When BaK3Se2I [P4/mmm, No. 123] (cell parameters taken from K3BaSe2Br) is calculated with PET-OMat-S (machine-learned potential), the lowest zone-center optical phonon frequency (negative if imaginary) is -32.87 1/cm.
When WMoSe4 (tungsten molybdenum selenide) [Pmma, No. 51] (ε_biax = +3% in the (100) plane) is calculated with PBE+D3(BJ), the lowest zone-center optical phonon frequency (negative if imaginary) is 26.10 1/cm, the average ε∞ is 14.15 and the long-wavelength index of refraction (isotropic average) is 3.761.
When alpha-quartz SiO2 (ε_biax = -1% in the (0001) plane) is calculated with PET-OMat-S+D3(BJ) (machine-learned potential), the lowest zone-center optical phonon frequency (negative if imaginary) is 128.9 1/cm.
We ran MACE-MPA-0 (machine-learned potential) on WCo3PtFe3 [P-4m2] and found that its lowest zone-center optical phonon frequency (negative if imaginary) is 87.92 1/cm.
We ran DFT-PBEsol on intermetallic BaPtCd [P-6m2, No. 187] and found that its lowest zone-center optical phonon frequency (negative if imaginary) is 48.83 1/cm.
When SnSi3Ge4 [Amm2] (-3% biaxial strain in the (001) plane) is calculated with DFT (LDA), the lowest zone-center optical phonon frequency (negative if imaginary) is 43.40 1/cm.
When Hf2Zr2SnO10 (hafnium zirconium tin oxide) [R-3m, No. 166] is calculated with MACE-MPA-0 (machine-learned potential), the lowest zone-center optical phonon frequency (negative if imaginary) is 71.00 1/cm.
When HfZrTi2Se8 (hafnium zirconium titanium selenide) [Pm, No. 6] is calculated with MACE-MPA-0 (machine-learned potential), the lowest zone-center optical phonon frequency (negative if imaginary) is 56.19 1/cm.
When intermetallic WPt3 [I4/mmm, No. 139] (ε_biax = -0.75% in the (001) plane) is calculated with DFT-PBE, the lowest zone-center optical phonon frequency (negative if imaginary) is 103.0 1/cm.
When K2PtBr4 (potassium platinum bromide) [P4/mmm, No. 123] (ε_biax = +2.4% in the (001) plane) is calculated with DFT-PBE, the lowest zone-center optical phonon frequency (negative if imaginary) is 39.19 1/cm.
When InAlN2 (indium aluminum nitride) [R-3m, No. 166] (ε_biax = +1% in the (0001) plane) is calculated with DFT-PBEsol, the lowest zone-center optical phonon frequency (negative if imaginary) is 181.7 1/cm and the average ε∞ is 7.477.
We ran PET-OMat-S (machine-learned potential) on a 2D form of As2SeTe2 and found that its lowest zone-center optical phonon frequency (negative if imaginary) is 40.25 1/cm.
When Sc2Ge2Te5 [P-3m1, No. 164] is calculated with rVV10, the lowest zone-center optical phonon frequency (negative if imaginary) is -28.03 1/cm.
When intermetallic CuPdNiSn [F-43m, No. 216] is calculated with PET-OMat-S (machine-learned potential), the lowest zone-center optical phonon frequency (negative if imaginary) is 126.2 1/cm.
When Mg2CdZn3Te6 (magnesium cadmium zinc telluride) [P3m1, No. 156] is calculated with PET-MAD-S 1.6 (machine-learned potential), the lowest zone-center optical phonon frequency (negative if imaginary) is 20.35 1/cm.
When NbLi2AsO6 [R3, No. 146] is calculated with SevenNet-l3i5 (machine-learned potential), the lowest zone-center optical phonon frequency (negative if imaginary) is 132.7 1/cm.